compound  symmetry  case  functional  remark  computed band gap [eV]
Ca2CO4  Pnma  -  sX-LDA  -  5.10
CuAlSeS  P-4  -  HSE06  -  2.75
CaGa4O7  No. 15  [100]–[010] shear strain: +1.5%  HSE06  doubtful: the cell may not be fully relaxed  4.44
NiZr4N5  I4/m  -  r2SCAN  -  0.00
Sb2Al5P4As3  No. 160  -  HSE06  -  0.00
BaCuPS4  No. 82  -  HSE06  -  3.45
LaNiSnGe2  No. 107  -  r2SCAN  -  0.00
NaLaNiCuAs2  No. 187  under biaxial strain of +1.6% in the (0001) plane, other dimensions fixed  r2SCAN  -  0.00